First-principles data

## a-InGaZnO4 obtained at a quenching rate of 3 K ps⁻¹, O atom (neighbours Ga at 1.82 Å (which has 4 O), Ga at 1.89 Å (4 O), In at 2.24 Å (6 O); 1.53 Å from the defect) at an O vacancy (charge +2; the missing O was bonded to 2 Ga and 1 Zn; nearest metals Ga at 1.9 Å, Ga at 2.0 Å, Zn at 2.7 Å, Zn at 2.8 Å and Zn at 3.2 Å), 1 eV line broadening, absolute energy scale set by the measured peak of ZnO
r²SCAN with half a core hole results
remark: not checked against measurements; a learned potential made the glass
O K-edge absorption cross section at the 1st of 4 peaks: 1.23 Mb
absolute height of the 2nd of 4 peaks in the oxygen K-edge absorption spectrum: 0.93 Mb
peak absorption cross section σ_peak at the oxygen K edge (3rd peak out of 4): 0.89 Mb
O K-edge XAS peak cross-section (peak 4 of 4): 0.47 Mb